DFT results

| formula | symmetry | system | theory | remark | surface energy [J m⁻²] |
|---|---|---|---|---|---|
| GaCu2BaS4 | I-42m, tetragonal | (100)-oriented surface, film thickness 6.3 Å | PET-OMAD-S (machine-learned potential) | - | 0.32 |
| CaCs2I4 | I4/mmm, tetragonal | (100)-oriented surface, film thickness 6.0 Å | hybrid DFT (HSE06) | - | 0.08 |
| MoNb2Ti | Fm-3m, cubic | (110)-oriented surface, film thickness 11.3 Å | DFT-LDA | doubtful: it includes the strain energy of another functional's geometry | 2.43 |
| AlLuSi | Cmcm, orthorhombic | (110)-oriented surface, film thickness 14.7 Å | hybrid DFT (HSE06) | doubtful: it includes the strain energy of another functional's geometry | 1.56 |